clean (0001) facet of Ru, tris(acetylacetonato)ruthenium adsorbed on a full inhibitor layer of acetic acid (bound by AcOH → C2H3O2* + ½ H2; 7.6 per nm²), 1.57 nm² supercell
functional: transition-state theory on optB88-vdW//r2SCAN+rVV10
remark: not checked against measurements; with estimated vibrations
150 °C rate constant for desorption as the intact molecule, as log10(k/s⁻¹): 10.5
250 °C rate constant for desorption as the intact molecule, as log10(k/s⁻¹): 12.3

non-crystalline SiO2 with 4.1 surface OH groups per square nanometer, tricarbonyl(trimethylenemethane)ruthenium adsorbed on a full inhibitor layer of octylphosphonic acid (bound by OctPO3H2 + OH* → PC8H18O3* + H2O; 4.1 per nm²), less one molecule per cell,, 1.45 nm² supercell
functional: transition-state theory on r2SCAN+rVV10
remark: not checked against measurements; one patch of a glass that a learned potential made; the reference layer relaxed to a lower form; the slab has a lower form; with estimated vibrations
150 °C rate constant for desorption as the intact molecule, as log10(k/s⁻¹): 12.2

bare W(110), tetrakis(dimethylamido)hafnium adsorbed on a full inhibitor layer of CF3C2H4SH (bound by CF3C2H4SH → C3H4SF3* + ½ H2; 6.1 per nm²), 1.48 nm² cell
functional: transition-state theory on optB88-vdW//r2SCAN+rVV10
remark: not checked against measurements; with estimated vibrations
150 °C rate constant for desorption as the intact molecule, as log10(k/s⁻¹): 10.5
250 °C rate constant for desorption as the intact molecule, as log10(k/s⁻¹): 12.2

hydroxylated monoclinic HfO2(-111) surface with 2.3 terminal and 2.3 bridging OH groups per nm², MoCl5 adsorbed on a full inhibitor layer of aniline (bound by aniline + OH* → C6H6N* + H2O; 4.6 per nm²), 1.31 nm² supercell
functional: transition-state theory on rev-vdW-DF2//r2SCAN+rVV10
remark: not checked against measurements; with estimated vibrations
250 °C rate constant for desorption as the intact molecule, as log10(k/s⁻¹): 12.6

clean (111) facet of Cu, bis(diethylamino)silane adsorbed on a full inhibitor layer of butanethiol (bound by BuSH → C4H9S* + ½ H2; 6.1 per nm²), less one molecule per cell,, 1.48 nm² supercell
functional: transition-state theory on r2SCAN+rVV10
remark: not checked against measurements; with estimated vibrations
150 °C rate constant for desorption as the intact molecule, as log10(k/s⁻¹): 12.2